Simulation summary

Sr2Pd2Zn (space group C2/c)
functional: r2SCAN
N(E) within ~0.2 eV of E_F: 0.423 states/eV per atom